compound	space group	case	method	result	observed
AlBAs<sub>2</sub>	-	two-dimensional (2D) nanosheet	PBE	ionization potential (IP) 5.13 eV	-
VO<sub>2</sub> (vanadium dioxide)	I4<sub>1</sub>/amd	-	PBEsol	net spin moment 0.33 μB/atom	-
InGa<sub>2</sub>Al<sub>2</sub>Sb<sub>5</sub>	R3m	+2% biaxial (0001) strain at constant perpendicular cell length	PBE	computed energy band gap 0.00 eV	-
Sn<sub>3</sub>SiGe<sub>5</sub>C<sub>9</sub>	P31m	-	PBEsol	volume per atom 13.0 Å^3/atom	-
Tl<sub>2</sub>ClI	Amm2	-	LDA	volume per atom 31.5 Å^3/atom	-
B2 TiRu	-	+3.6% biaxial strain parallel to (111)	PBEsol	computed energy band gap 0.00 eV	unstrained TiRu (B2, Pm-3m): band gap = 0 eV (a metal, no gap)
Al<sub>4</sub>P<sub>2</sub>AsSb	Pmm2	-3% biaxial (010) strain at constant perpendicular cell length	HSE06	computed energy band gap 0.89 eV	-
Cs<sub>2</sub>SiF<sub>6</sub> (cesium hexafluorosilicate)	Fm-3m	-	r2SCAN	frequency of the lowest Γ-point optical mode (negative values denote imaginary frequencies) 65.89 cm^-1; orientationally averaged electronic relative permittivity ε<sub>r</sub>,∞ 1.967; mean long-wavelength refractive index 1.402; refractive index difference n<sub>e</sub> − n<sub>o</sub> 0.000	refractive index = 1.391 (cubic, at 589 nm)